Simulation summary

PBEsol predicts that InGaAl4N6 [Cm] (+0.8% biaxial strain in the (100) plane) has a cell length a of 11.65 Å, a b-axis length of 3.211 Å, a lattice constant c of 7.624 Å, a density ρ of 4.542 g/cc, a nearest-neighbor distance averaged over all atoms of 1.919 Å and a smallest first-neighbour distance of indium of 2.100 Å.
LDA predicts that NbMo5 [Cmmm] has a cell length a of 3.136 Å, a b-axis length of 13.31 Å, a lattice constant c of 4.432 Å, a density ρ of 10.28 g/cc and a nearest-neighbor distance averaged over all atoms of 2.694 Å.